amorphous Ga-Zn oxide (Ga:Zn = 2:1), Ga atom (bonded to 4 O; 3.31 Å from the defect) at an O vacancy (charge 0; the missing O was bonded to 2 Ga and 1 Zn; nearest metals Ga at 1.5 Å, Ga at 1.6 Å, Zn at 3.3 Å, Ga at 3.3 Å and Ga at 3.5 Å); LAK on r2SCAN geometries (remark: such values missed their lab check; a learned potential made the glass); ⁷¹Ga QCC (C_Q) -13.1 MHz